According to PBEsol on HSE06 geometries, V_Ga-V_N in wurtzite GaN (P6₃mc) (charge +1, spin 1/2, about C1 symmetry, nucleus: Ga with 4 N at 1.94 to 1.95 Å, 3.5 Å from the atom with the most spin) (remark: the isotropic part lacks core polarization) has a Fermi contact term for ⁶⁹Ga of -8.78 MHz and a Ga-69 dipolar hyperfine constant A_dip (A∥ = A_iso + 2A_dip) of 0.39 MHz.

At the PBEsol on HSE06 geometries level, F_O-V_Ga in monoclinic Ga₂O₃ (charge 0, spin 1, on the Ga site with 4 O at a mean 1.84 Å and the O site with 3 Ga at a mean 1.91 Å, about C1 symmetry, nucleus: Ga with 4 O at 1.83 to 1.86 Å, 6.23 Å from the atom with the most spin) (remark: the isotropic part lacks core polarization) shows a Fermi contact term for ⁶⁹Ga of -23.9 MHz and a Ga-69 dipolar hyperfine constant A_dip (A∥ = A_iso + 2A_dip) of 0.73 MHz.

According to DFT-HSE06, Hf_In-Oᵢ in InGaZnO₄ (P2/m) (Ga and Zn ordered in rows, charge 0, spin 1/2, on the In site with 6 O at a mean 2.19 Å, about Cs symmetry, nucleus: Ga with 5 O at 1.87 to 2.16 Å, 4.45 Å from the atom with the most spin, mean of 2 alike) (remark: this charge is never the stable one; the isotropic part lacks core polarization) has a Fermi contact term for ⁶⁹Ga of -1.98 MHz and a Ga-69 dipolar hyperfine constant A_dip (A∥ = A_iso + 2A_dip) of 0.20 MHz.